formula  system  method  remark  result
solid Ta(C9H20N3)(NMe2)4 (C9H20N3 has SMILES CCN=C([N-]C(C)(C)C)N(C)C)  molecular crystal, space group P21/c, 4 formula units per primitive cell  rev-vdW-DF2  this method missed its lab check on differences between like compounds; melting and decomposition are ignored; this method overstates metal-organics' vapor pressures, on average over tenfold; this functional's sublimation energies depend on the pseudopotentials  log10(p_vap/Pa) at 25 °C -4.8; log10(p_vap/Pa) at 125 °C 0.6; log10(p_vap/Pa) at 175 °C 2.4; log10(p_vap/Pa) at 225 °C 3.8; temperature for a sublimation pressure of 1 Torr 441 K
solid Cu2(C14H25N2O)2 (C14H25N2O has SMILES COC(=NC1CCCCC1)[N-]C1CCCCC1)  molecular crystal, space group P21/c, 2 formula units per primitive cell  rev-vdW-DF2  this method missed its lab check on differences between like compounds; melting and decomposition are ignored; this method overstates metal-organics' vapor pressures, on average over tenfold; a very soft mode may overstate the entropy and pressure; this functional's sublimation energies depend on the pseudopotentials  log10(p_vap/Pa) at 25 °C -14.0; log10(p_vap/Pa) at 225 °C 0.6; log10(p_vap/Pa) at 275 °C 2.6; log10(p_vap/Pa) at 325 °C 4.2; temperature for a sublimation pressure of 1 Torr 536 K